Calculated properties

At the DFT (r2SCAN) level, Pt2B (space group Fm-3m) shows a plasma energy of 8.13 eV, an RMS Fermi velocity of 11.6 ×10⁵ m/s and a λ × ρ0 of 8.79 ×10⁻¹⁶ Ω m².

According to DFT (r2SCAN), Mo2CuGa5 (space group Cmmm) has a plasma energy of 1.89 eV, an RMS Fermi velocity of 4.65 ×10⁵ m/s, a λ × ρ0 of 65.2 ×10⁻¹⁶ Ω m², a ħω_p,min of 1.74 eV, a Drude plasma energy (maximum over directions) of 2.09 eV and a ρ × λ (best axis) of 60.5 ×10⁻¹⁶ Ω m².

At the r2SCAN+rVV10 level, La6Sb5As (space group C2/m) shows a plasma energy of 0.93 eV, an RMS Fermi velocity of 3.96 ×10⁵ m/s and a λ × ρ0 of 235 ×10⁻¹⁶ Ω m².

According to DFT (r2SCAN), SnIn2Pd8 (space group C2/m) has a plasma energy of 5.71 eV, an RMS Fermi velocity of 6.80 ×10⁵ m/s, a λ × ρ0 of 11.0 ×10⁻¹⁶ Ω m², a ħω_p,min of 5.36 eV, a Drude plasma energy (maximum over directions) of 6.19 eV and a ρ × λ (best axis) of 10.0 ×10⁻¹⁶ Ω m².

At the DFT (r2SCAN) level, InZnV4C2 (space group P-6m2) shows a plasma energy of 2.76 eV, an RMS Fermi velocity of 2.84 ×10⁵ m/s, a λ × ρ0 of 19.9 ×10⁻¹⁶ Ω m², a ħω_p,min of 2.44 eV, a Drude plasma energy (maximum over directions) of 2.90 eV and a ρ × λ (best axis) of 17.9 ×10⁻¹⁶ Ω m².

According to DFT (r2SCAN), MnPt4Cu4 (space group I4/mmm) has a plasma energy of 5.87 eV, an RMS Fermi velocity of 5.92 ×10⁵ m/s, a λ × ρ0 of 9.58 ×10⁻¹⁶ Ω m², a ħω_p,min of 5.62 eV, a Drude plasma energy (maximum over directions) of 6.36 eV and a ρ × λ (best axis) of 8.08 ×10⁻¹⁶ Ω m².

At the DFT (r2SCAN) level, ZnCaSr2 (space group Imm2) shows a plasma energy of 2.25 eV, an RMS Fermi velocity of 2.93 ×10⁵ m/s, a λ × ρ0 of 32.9 ×10⁻¹⁶ Ω m², a ħω_p,min of 1.44 eV, a Drude plasma energy (maximum over directions) of 3.05 eV and a ρ × λ (best axis) of 22.2 ×10⁻¹⁶ Ω m².

At the DFT (r2SCAN) level, Na6BaHg2 (space group P4/mmm) shows a plasma energy of 3.77 eV, an RMS Fermi velocity of 5.52 ×10⁵ m/s, a λ × ρ0 of 21.6 ×10⁻¹⁶ Ω m², a ħω_p,min of 3.48 eV, a Drude plasma energy (maximum over directions) of 4.30 eV and a ρ × λ (best axis) of 18.6 ×10⁻¹⁶ Ω m².

According to DFT (r2SCAN), In2AuPd5 (space group Pbam) has a plasma energy of 4.51 eV, an RMS Fermi velocity of 6.35 ×10⁵ m/s, a λ × ρ0 of 16.5 ×10⁻¹⁶ Ω m², a ħω_p,min of 4.16 eV, a Drude plasma energy (maximum over directions) of 4.86 eV and a ρ × λ (best axis) of 15.2 ×10⁻¹⁶ Ω m².

According to DFT (r2SCAN), SnRuU (space group P-62m) has a plasma energy of 0.79 eV, an RMS Fermi velocity of 1.04 ×10⁵ m/s, a λ × ρ0 of 92.7 ×10⁻¹⁶ Ω m², a ħω_p,min of 0.74 eV, a Drude plasma energy (maximum over directions) of 0.88 eV and a ρ × λ (best axis) of 89.1 ×10⁻¹⁶ Ω m².